Computed values

Crystal; Space group; Case; Theory; Result
Ba2FeSiO6; P21; -; r2SCAN; E_f -2.67 eV/atom
CuNiMnO4; No. 74; -; r2SCAN+U; E_f -1.37 eV/atom
TaVN2; No. 194; -; r2SCAN; "shear modulus μ 196 GPa; Young's modulus of elasticity 483 GPa"
NaRh2O3(OH); No. 11; -; HSE06; theoretical minimum direct energy gap 3.26 eV
cobalt pyroarsenate (Co2As2O7); No. 38; -; r2SCAN+U; crystal density 4.26 g/cc
V6SeS11; No. 157; -; r2SCAN+rVV10; "crystal density 3.81 g/cc; energy relative to competing phases 39 meV atom⁻¹; energy of cohesion 4.70 eV/atom"
Na6CuF8; No. 187; -; r2SCAN; E_f -2.71 eV/atom
ZrCuAl2; No. 166; -; r2SCAN; "crystal density 5.41 g/cc; energy relative to competing phases -13 meV atom⁻¹; energy of cohesion 4.71 eV/atom; electronic DOS g(EF) 0.25 per eV per atom"
K3AlZrBr10; No. 1; -; r2SCAN; theoretical band gap 3.11 eV
NiMnF8; Imm2; -; r2SCAN+U; "crystal density 3.99 g/cc; energy relative to competing phases 45 meV atom⁻¹"
ZrTiN2I2; Pmmn; no spin; r2SCAN+rVV10; volume per atom 22.5 A^3/atom
LaPdSn; No. 44; -; r2SCAN; bulk modulus B0 78 GPa
Ti4FeGeSb2; No. 140; -; r2SCAN; theoretical band gap 0.00 eV
ThSiS; No. 129; -; PBE; E_f -1.34 eV/atom
CsRbS; No. 129; -; HSE06; theoretical band gap 3.16 eV
KCo2P2; No. 139; wavelength: 633, thickness: 10; r2SCAN; "minimum plasma energy over polarizations 1.01 eV; reflectance R at λ = 633 nm 48 %; LSPR quality factor −ε′/ε″ (λ = 633 nm) 0.00; perceptual lightness L* 74; CIELAB a* -3; b* value 17"